Simulation summary

tetragonal scheelite BiVO4 (space group I41/a), +2% uniaxial strain along [001], other dimensions held by LDA → ΔE vs. the undeformed cell 2.844 meV atom⁻¹, σ (uniaxial, tension positive) 3.566 GPa
2H delafossite CuAlO2, -4.5% uniaxial strain along [1-100] by r2SCAN → ΔE vs. the undeformed cell 20.27 meV atom⁻¹, σ (uniaxial, tension positive) -14.50 GPa
dolomite-type BaB2SnO6, -0.5% biaxial strain in the (0001) plane by r²SCAN+SOC → ΔE vs. the undeformed cell 0.388 meV atom⁻¹, avg. in-plane stress (+ = tension) -0.963 GPa
3R-WS2, +1.2% uniaxial strain along [11-20] by rev-vdW-DF2 → ΔE vs. the undeformed cell 1.630 meV atom⁻¹, σ (uniaxial, tension positive) 2.597 GPa
Ge2SiC (space group Pmm2), +3% biaxial strain in the (001) plane, other dimensions held by PET-MAD-S 1.6 (machine-learned potential) (remark: doubtful: it relaxed to a cell whose proportions differ from the given one's by over 8%) → ΔE vs. the undeformed cell 21.07 meV atom⁻¹, avg. in-plane stress (+ = tension) 6.642 GPa
monoclinic BaBiO3 (space group C2/m), -2% biaxial strain in the (001) plane by r2SCAN → ΔE vs. the undeformed cell 7.498 meV atom⁻¹, avg. in-plane stress (+ = tension) -3.696 GPa
B19 WIr, +1.6% biaxial strain in the (001) plane, other dimensions held by PET-OMat-S (machine-learned potential) → ΔE vs. the undeformed cell 17.90 meV atom⁻¹, avg. in-plane stress (+ = tension) 11.45 GPa
BaSr3Ni4Si4 (space group I4mm), +2.25% biaxial strain in the (100) plane by PBEsol (remark: doubtful) → ΔE vs. the undeformed cell 4.346 meV atom⁻¹